Computed values

At the B2GP-PLYP-D3(BJ)//ωB97X-D3(BJ) level, the gas-phase dissociative electron attachment e⁻ + SiCpCl3 → SiCpCl2 + Cl⁻ (remark: not checked against measurements) shows a thermodynamic threshold (T = 0 K) of 1.19 eV.
According to scalar-relativistic LDA, a free pair of neutral boron and chromium atoms (lowest-energy electronic solution found, vs. two non-interacting atoms) (remark: not checked against measurements) has a V(r = 0.35 Å) of 738.1 eV, a V(r = 0.4 Å) of 527.3 eV, a V(r = 0.45 Å) of 388.8 eV, a V(r = 0.5 Å) of 291.6 eV, a V(r = 0.6 Å) of 163.9 eV and a V(r = 0.7 Å) of 90.38 eV.
According to PBEsol ΔSCF on r2SCAN+rVV10 geometries, a Hf atom (in Cl3Hf; bonded to 3 Cl, and to 3 N of the surface) of the adsorbed product of the step HfCl4 → HfCl3* + Cl* on clean β-Si3N4(0001) surface (surface coverage 0.67 nm⁻²) (remark: its lab check passed, but had no case like this; the surface is metastable, as it has a lower form; its calibration, in a metal, may not carry over; the product may have lower forms; less sure, as electrons probably drifted into a level that the hole pulls down; less sure for a transition metal in a compound) has a Hf 4f7/2 core-electron binding energy (CEBE) from the adsorbate-free substrate's vacuum level on a scale anchored to one measured line of 22.45 eV.
At the rev-vdW-DF2 level, an ordered monolayer of the alcohol C4H10O (R-OH → RO* + ½ H2, R = butyl) on (110) face of bare tungsten (molecules packed at 4.04 per nm², 2 to a cell) (remark: not checked against measurements) shows an average reaction energy per adsorbate (uncoated surface and gas as reference, negative = favourable) of -1.85 eV, a monolayer formation energy per unit area from the uncoated surface and the gas (negative if favourable) of -7.5 eV/nm² and a work function of the bare surface of 5.10 eV.
According to PBEsol on HSE06 geometries, Au on Si's site next to B on Si's site in diamond cubic Si (Fd-3m) (charge 0, spin 1, about C1 symmetry, nucleus: Si with 4 Si at 2.35 to 2.36 Å, 6.81 Å from the atom with the most spin) (remark: the ground state is unsure; the isotropic part lacks core polarization) has an isotropic HFCC of ²⁹Si of -10.8 MHz and an anisotropic HF interaction constant b for ²⁹Si (defined by A∥ = a + 2b) of -1.96 MHz.
According to r2SCAN-D4//PBE0-D3(BJ), the gas-phase reaction SnCl(NH2)3 → SnCl(NH2)2 + NH2 (remark: not checked against measurements) has a reaction enthalpy for bond cleavage at 298 K of 273.9 kJ mol⁻¹.
At the dielectric-dependent range-separated hybrid r2SCAN level, an adatom of Cr on free-standing monolayer 2H-MoTe2 (remark: the defect holds the carrier little better than the perfect sheet does; the same atoms are lower as another defect; such values missed their lab check) shows a charge-state transition level (0/-) referenced to the VBM of 1.98 eV, a charge-state transition level (0/-) under the CBM of -0.07 eV and a CTL (0/-1) w.r.t. vacuum of -3.42 eV.
According to rev-vdW-DF2, solid Al(C14H26N3)(Me)2 (C14H26N3 has SMILES CC(C)(C)NCc1ccc(CNC(C)(C)C)[n-]1) (molecular crystal, space group P-1, 2 formula units per primitive cell) (remark: this method missed its lab check on differences between like compounds; this functional's sublimation energies depend on the pseudopotentials) has a static energy of sublimation ΔE_sub, phonons and molecular vibrations excluded of 139.0 kJ mol⁻¹, a Δ_subH at 298 K (approximated by static Δ_subE − 2RT) of 134.1 kJ mol⁻¹, a negative of the intermolecular lattice energy of 147.7 kJ mol⁻¹ and an energy of the gas-phase optimised molecule relative to the isolated molecule in its crystal conformation of -8.7 kJ mol⁻¹.